Calculated properties

## fcc Cu(110) on orthorhombic Sr2Nb2O7(010)
r2SCAN+rVV10 results
remark: this method failed a lab check: work of separation
interface separation energy: 0.734 J/m2

## orthorhombic Ir3Si4(100) on fcc Cu(100), coincidence cell 3
r2SCAN+rVV10 results
interface separation energy: 3.12 J/m2
minimum distance across the interface d_min: 2.16 Å
contact potential V_c: -0.00487 eV

## face-centered cubic Pt(111) on MgCu2-type YNi2(111), coincidence cell 2
r2SCAN+rVV10 results
interface separation energy: 5.44 J/m2
minimum distance across the interface d_min: 2.61 Å
contact potential V_c: 2.45 eV

## hexagonal Zr(0001) on hexagonal Y5Ge3(0001)
r2SCAN+rVV10 results
interface separation energy: 2.76 J/m2
minimum distance across the interface d_min: 2.88 Å
contact potential V_c: 0.707 eV

## Im-3m V(110) on Pnma NiSi(111)
r2SCAN+rVV10 results
interface separation energy: 5.06 J/m2
minimum distance across the interface d_min: 2.37 Å
contact potential V_c: 0.0976 eV

## rhombohedral Ca2Pt3O8(0001) on hexagonal WS2(0001)
r2SCAN+rVV10 results
interface separation energy: 0.500 J/m2
minimum distance across the interface d_min: 2.99 Å
interfacial dipole: -1.09 eV

## orthorhombic RuB2(110) on hexagonal InN(11-20)
r2SCAN+rVV10 results
remark: this method failed a lab check: work of separation
interface separation energy: 2.44 J/m2

## hexagonal ZrB2(0001) on hexagonal Li3P(0001)
r2SCAN+rVV10 results
remark: this method failed a lab check: work of separation
interface separation energy: 1.87 J/m2